DFT-PBEsol predicts that C replacing N (C_N) in BCaNRu [P4/nmm] (site fraction 1/8) has a substitution energy E_sub of 3.61 eV.
WC gives CaPtF6 [R-3] a computed widest band gap in the vicinity of the Fermi level of 2.505 eV and a computed electronic gap between occupied and empty levels of 2.505 eV.
DFT (r2SCAN) predicts that Ga6PAs5 [C2] has an average volume per atom of 22.3 Å³ per atom.
hybrid DFT (HSE06) gives a (100)-oriented surface of Cl2Fr4O [I4/mmm] (5.8-Å-thick slab) a computed min. direct gap of 1.815 eV.
hybrid DFT (HSE06) predicts that a (100)-oriented surface of Cl2Cs [I4/mmm] (9.4-Å-thick slab) has a computed energy band gap of 3.50 eV.
r²SCAN+rVV10 gives the neutral Hf self-interstitial (Hf_i) in HfPbS4Tl2 [C2/c] (supercell size: 32 atoms, reference: pure elements) a formation enthalpy of 1.95 eV.
HSEsol gives a thin (10-10)-oriented layer of Fe3Ga (≈13-Å-thick layer) a net magnetic moment μ of 2.03 Bohr magnetons per atom.
optPBE-vdW gives a (010)-oriented surface of PtPu2 [Pnma] (8.2-Å-thick slab) a net magnetic moment μ of 3.83 Bohr magnetons per atom.
r²SCAN+rVV10 predicts that Mn replacing Ni (Mn_Ni) (next to 2 Ag, 4 Cu, 4 Ni and 2 Sn) in AgCu4Ni8Sn3 [Pmmm] (site fraction 1/16) has a substitution energy E_sub of -0.01 eV.
hybrid DFT (HSE06) predicts that the (010) surface of CdHg4S5 [Cm] (4.2 Å film) has a computed min. direct gap of 2.192 eV.
DFT-PBEsol gives GePtSc [Pnma] a density of states within about 0.4 eV of the Fermi energy of 0.431 states/eV per atom.
r²SCAN+SOC gives the (010) surface of Sr2AuCu [P21/m] (8.9 Å film) a density of states within about 0.2 eV of the Fermi energy of 0.460 states/eV per atom.
DFT-PBEsol predicts that neutral Cu at an interstitial site (Cu_i) in Ba3Hf2MnO9 [P-3m1] (supercell size: 30 atoms, reference: pure elements) has a formation enthalpy of 4.37 eV.
DFT (r2SCAN) gives the (001) surface of CaLaSe2 [I41/amd] (11.9 Å film) an average nearest-neighbor distance of 2.937 angstrom, a height difference between the highest and lowest nuclei in the film of 9.324 angstrom and a smallest interatomic separation of 2.823 angstrom.
DFT (r2SCAN) gives La4Ru4AlGa [C2] a density of states within about 0.4 eV of the Fermi energy of 0.548 states/eV per atom, a Hill shear modulus of 28.82 GPa, a Young's modulus E in the Hill approximation of 77.62 GPa, an E_mix (ref. La2Ru2Al and La2Ru2Ga, both C2/c) of -0.006 meV/atom, a ν_VRH of 0.347 and a polycrystalline longitudinal sound velocity of 3.937 km s⁻¹.
r²SCAN+rVV10 gives La3Ga4Cl [I4/mcm] a density of states within about 0.4 eV of the Fermi energy of 0.346 states/eV per atom.
hybrid DFT (HSE06) predicts that a neutral vacant Cu site (Va_Cu) in Co4CuNi [R3] (supercell size: 24 atoms, reference: pure elements) (remark: doubtful: it includes the strain energy of another functional's geometry) has a formation enthalpy of 0.58 eV.
hybrid DFT (HSE06) gives Cd replacing Al (Cd_Al) in AlC3Nb4 MAX phase (25% Cd-doped) a density of states within about 0.4 eV of the Fermi energy of 0.229 states/eV per atom.
DFT (r2SCAN) gives a (110)-oriented surface of O3ReSr [C2/m] (15.6-Å-thick slab) a conduction band minimum below the vacuum level of 2.61 eV.
hybrid DFT (HSE06) gives a neutral vacant Hf site (Va_Hf) (site 3 of 3) in C3Hf5Sn2 [C2/m] (supercell size: 30 atoms, reference: pure elements) (remark: doubtful: it includes the strain energy of another functional's geometry) a formation enthalpy of 4.84 eV.
HISS predicts that Zn substituting for Al in WAlO4 [C2/m] (16.7% Zn) (remark: doubtful: the cell isn't fully relaxed) has a computed widest band gap in the vicinity of the Fermi level of 2.670 eV, a computed electronic gap between occupied and empty levels of 2.670 eV, a M_tot per cell of 1 μ_B and a highest spin moment of any atom of 0.498 μ_B.
DFT (r2SCAN) predicts that Cd3Zn2Se3S2 [Cm] has an electron band mass of 0.13 m₀.
r²SCAN+rVV10 gives Ge2Ni3 [R-3m] an average volume per atom of 12.8 Å³ per atom.
r²SCAN+SOC predicts that a (100)-oriented surface of Se2TeZn3 [I-4m2] (4.1-Å-thick slab) (remark: doubtful: it includes the strain energy of another functional's geometry) has an E_surf of 0.30 J/m2.
hybrid DFT (HSE06) predicts that a (100)-oriented surface of Ca3HfN6Zr2 [C2/m] (7.0-Å-thick slab) has a computed energy band gap of 1.77 eV.
hybrid DFT (HSE06) gives Rb2S4SeTe [P1] (remark: doubtful) a hole eff. mass (directional harmonic avg.) of 1.621 m₀.
r²SCAN+D3(BJ)-ATM+SOC predicts that Cd replacing In (Cd_In) (site 1 of 2) in CuIn3Pd12 [P4/mmm] (site fraction 1/6) has a substitution energy E_sub of 0.83 eV.
hybrid DFT (HSE06) predicts that Nb replacing Mo (Nb_Mo) in a sheet of MoTe2 (site fraction 1/12) (remark: doubtful: the k-mesh, or the interpolation on it, may be too coarse) has a work function φ of 5.10 eV.
WC gives a (110)-oriented surface of BiCoCuIn [Pmc2_1] (12.9-Å-thick slab) a work function φ of 4.07 eV.
DFT (r2SCAN) gives BaCoFeP2 [I-4m2] a density of states within about 0.2 eV of the Fermi energy of 0.353 states/eV per atom, a Hill shear modulus of 67.64 GPa, a Young's modulus E in the Hill approximation of 165.8 GPa, a second-order elastic constant C11 of 220.9 GPa, a second-order elastic constant C12 of 56.93 GPa and a second-order elastic constant C13 of 57.04 GPa.
r²SCAN+rVV10 gives Pd replacing Zn (Pd_Zn) in NTi2Zn MAX phase (site fraction 1/8) a substitution energy E_sub of -0.30 eV.
AM05 predicts that a (101)-oriented surface of Ru5Sc4Zr [P4/mmm] (12.5-Å-thick slab) (remark: doubtful: it includes the strain energy of another functional's geometry) has an E_surf of 2.52 J/m2.